{"formula": "Pt2Ca2Si", "sg": "Fdd2", "xc": "DFT-r2SCAN", "ε″ (interband, 0.5 eV)": 63, "ε″ (interband, 0.75 eV)": 56, "ε″ (interband, 1 eV)": 30, "ε″ (interband, 1.25 eV)": 22, "ε″ (interband, 1.5 eV)": 17, "ε″ (interband, 2 eV)": 12}
{"formula": "HgPdLa", "sg": "P-62m", "xc": "DFT-r2SCAN", "ε″ (interband, 3 eV)": 13, "ε″ (interband, 5 eV)": 7.1}
{"formula": "Ni4LaSi", "sg": "Cmmm", "xc": "DFT-r2SCAN", "ε″ (interband, 3 eV)": 11, "ε″ (interband, 5 eV)": 7.2}
{"formula": "YCuAl", "sg": "P-62m", "xc": "DFT-r2SCAN", "ε″ (interband, 0.5 eV)": 44, "ε″ (interband, 0.75 eV)": 36, "ε″ (interband, 1 eV)": 29, "ε″ (interband, 1.25 eV)": 24, "ε″ (interband, 1.5 eV)": 25, "ε″ (interband, 2 eV)": 18}
{"formula": "NiTmB4", "sg": "Pbam", "xc": "DFT-r2SCAN", "ε″ (interband, 0.5 eV)": 51, "ε″ (interband, 0.75 eV)": 41, "ε″ (interband, 1 eV)": 24, "ε″ (interband, 1.25 eV)": 17, "ε″ (interband, 1.5 eV)": 13, "ε″ (interband, 2 eV)": 12}
{"formula": "copper germanium sulphide (Cu2GeS3)", "sg": "P31m", "xc": "DFT-r2SCAN", "ε″ (interband, 0.5 eV)": 6.6, "ε″ (interband, 0.75 eV)": 9.0, "ε″ (interband, 1 eV)": 6.4, "ε″ (interband, 1.25 eV)": 4.8, "ε″ (interband, 1.5 eV)": 3.4, "ε″ (interband, 2 eV)": 6.1}
{"formula": "Ga5Ag2Ca", "sg": "Immm", "xc": "DFT-r2SCAN", "ε″ (interband, 3 eV)": 12, "ε″ (interband, 5 eV)": 4.0}
{"formula": "L12 Ir3Ta", "xc": "DFT-r2SCAN", "ε″ (interband, 3 eV)": 41, "ε″ (interband, 5 eV)": 16}
{"formula": "PdMg3", "sg": "Pnma", "xc": "DFT-r2SCAN", "ε″ (interband, 0.5 eV)": 112, "ε″ (interband, 0.75 eV)": 58, "ε″ (interband, 1 eV)": 44, "ε″ (interband, 1.25 eV)": 28, "ε″ (interband, 1.5 eV)": 19, "ε″ (interband, 2 eV)": 9.3}
{"formula": "RuNi2MgC", "sg": "P4/mmm", "xc": "DFT-r2SCAN", "ε″ (interband, 3 eV)": 7.7, "ε″ (interband, 5 eV)": 5.9}
{"formula": "AlNiAu2", "sg": "P4/mmm", "xc": "DFT-r2SCAN", "ε″ (interband, 0.5 eV)": 21, "ε″ (interband, 0.75 eV)": 23, "ε″ (interband, 1 eV)": 38, "ε″ (interband, 1.25 eV)": 26, "ε″ (interband, 1.5 eV)": 16, "ε″ (interband, 2 eV)": 20}
{"formula": "NbMgB4", "sg": "Immm", "xc": "DFT-r2SCAN", "ε″ (interband, 0.5 eV)": 6.7, "ε″ (interband, 0.75 eV)": 8.3, "ε″ (interband, 1 eV)": 14, "ε″ (interband, 1.25 eV)": 20, "ε″ (interband, 1.5 eV)": 27, "ε″ (interband, 2 eV)": 15}
{"formula": "GaRhAg2", "sg": "P4/mmm", "xc": "DFT-r2SCAN", "ε″ (interband, 0.5 eV)": 46, "ε″ (interband, 0.75 eV)": 38, "ε″ (interband, 1 eV)": 34, "ε″ (interband, 1.25 eV)": 27, "ε″ (interband, 1.5 eV)": 23, "ε″ (interband, 2 eV)": 15}
{"formula": "ordered Ba0.5Ca0.5Pt5", "sg": "Pmmm", "xc": "DFT-r2SCAN", "ε″ (interband, 0.5 eV)": 100, "ε″ (interband, 0.75 eV)": 54, "ε″ (interband, 1 eV)": 49, "ε″ (interband, 1.25 eV)": 39, "ε″ (interband, 1.5 eV)": 29, "ε″ (interband, 2 eV)": 22}
{"formula": "Ga2Nb", "sg": "I41/amd", "xc": "DFT-r2SCAN", "ε″ (interband, 3 eV)": 15, "ε″ (interband, 5 eV)": 13}
{"formula": "ZrTi2AuN", "sg": "P4/mmm", "xc": "DFT-r2SCAN", "ε″ (interband, 3 eV)": 11, "ε″ (interband, 5 eV)": 7.2}
{"formula": "CuPd2Zr3", "sg": "P4/mmm", "xc": "DFT-r2SCAN", "ε″ (interband, 3 eV)": 6.2, "ε″ (interband, 5 eV)": 11}
{"formula": "Nb4Ge2C", "sg": "Pbam", "xc": "DFT-r2SCAN", "ε″ (interband, 0.5 eV)": 47, "ε″ (interband, 0.75 eV)": 33, "ε″ (interband, 1 eV)": 29, "ε″ (interband, 1.25 eV)": 27, "ε″ (interband, 1.5 eV)": 25, "ε″ (interband, 2 eV)": 22}
{"formula": "Sr2Ge2Sb", "sg": "P4/mbm", "xc": "r2SCAN+rVV10", "ε″ (interband, 0.5 eV)": 28, "ε″ (interband, 0.75 eV)": 16, "ε″ (interband, 1 eV)": 18, "ε″ (interband, 1.25 eV)": 29, "ε″ (interband, 1.5 eV)": 30, "ε″ (interband, 2 eV)": 21}
{"formula": "La4Rh8P9", "sg": "Cmcm", "xc": "DFT-r2SCAN", "ε″ (interband, 0.5 eV)": 45, "ε″ (interband, 0.75 eV)": 23, "ε″ (interband, 1 eV)": 22, "ε″ (interband, 1.25 eV)": 24, "ε″ (interband, 1.5 eV)": 25, "ε″ (interband, 2 eV)": 16}
{"formula": "Bi2Sn2Ca", "sg": "R-3m", "xc": "r2SCAN+rVV10", "ε″ (interband, 0.5 eV)": 19, "ε″ (interband, 0.75 eV)": 24, "ε″ (interband, 1 eV)": 23, "ε″ (interband, 1.25 eV)": 25, "ε″ (interband, 1.5 eV)": 27, "ε″ (interband, 2 eV)": 39}
{"formula": "RhFe3Ta2", "sg": "P63/mmc", "xc": "DFT-r2SCAN", "ε″ (interband, 3 eV)": 19, "ε″ (interband, 5 eV)": 10}
{"formula": "In3Ca", "sg": "P63/mmc", "xc": "DFT-r2SCAN", "ε″ (interband, 3 eV)": 7.9, "ε″ (interband, 5 eV)": 3.9}
{"formula": "La2Pt3AuZn4", "sg": "P-4m2", "xc": "DFT-r2SCAN", "ε″ (interband, 0.5 eV)": 82, "ε″ (interband, 0.75 eV)": 55, "ε″ (interband, 1 eV)": 35, "ε″ (interband, 1.25 eV)": 21, "ε″ (interband, 1.5 eV)": 19, "ε″ (interband, 2 eV)": 11}